r²SCAN gives InBNP in P3m1 a volume of 13.9 Å³ per atom.

r²SCAN+D3(BJ)-ATM gives YScInN3 in Imm2 a volume of 12.8 Å³ per atom.

PET-MAD-S 1.6 (machine-learned potential) gives Ti3CN2 in I4/mmm a volume of 9.8 Å³ per atom.

MACE-MPA-0 (machine-learned potential) predicts that gallium lutetium aluminum oxide (Ga2LuAlO6) in R3, no. 146 has a volume of 10.5 Å³ per atom.

PET-OMat-S (machine-learned potential) predicts that intermetallic Ru2CoCuAl8 in P4/mmm, no. 123 has a volume of 16.4 Å³ per atom.

LAK gives ordered Sc0.75In0.25N in Pm-3m, no. 221 a volume of 12.0 Å³ per atom.

MACE-MPA-0 (machine-learned potential) predicts that dihafnium silicide (Hf2Si) in I4/mcm, no. 140 has a volume of 18.7 Å³ per atom.

SevenNet-0 (machine-learned potential) gives lanthanum yttrium aluminum oxide (La2YAl3O9) in P-3m1, no. 164 a volume of 10.8 Å³ per atom.